DFT results

LDA run on AlGa2B2P5 [#44] finished: energy relative to the composition-weighted average of Al3B2P5 and Ga3B2P5 in their Imm2 forms = -2.882 meV per atom